compound & space group & case & method & remark & result \\
\hline
PtCuAl$_6$ & P4/mmm, No. 123 & - & BLYP & doubtful: it includes the strain energy of another functional's geometry & formation energy -0.27 eV per atom \\
VFe$_6$Ni$_7$ & P4/mmm, No. 123 & - & DFT (PBEsol) & - & magnetic moment 1.34 μB per atom \\
TeBi$_2$ & P$\bar{3}$m1, No. 164 & at 1 GPa & r²SCAN+D3(BJ) & - & volume 34.1 Å³ per atom \\
ScV$_2$ & P6/mmm, No. 191 & +3% biaxial strain in the (0001) plane & r2SCAN meta-GGA & - & volume 17.0 Å³ per atom \\
ordered Mg$_{0.2}$Hg$_{0.2}$Zn$_{0.6}$Se & Imm2, No. 44 & - & DFT (PBEsol) & - & hole mass (harmonic mean over directions) 0.246 m_e \\
C$_{12}$H$_{36}$Cl$_{12}$O$_6$S$_6$Tc$_3$ & P$\bar{1}$, No. 2 & - & rVV10 & - & lowest optical phonon at the zone centre (negative if imaginary) 26.70 cm⁻¹ \\
Ba2NiCuAs2 & P-6m2 & - & HSE06 hybrid DFT & - & density of states within about 0.2 eV of the Fermi level 0.236 states/eV per atom \\
RuS$_2$ & P6$_3$/mmc, No. 194 & - & DFT-LDA & doubtful: it includes the strain energy of another functional's geometry & energy relative to the pyrite structure 548.7 meV/atom \\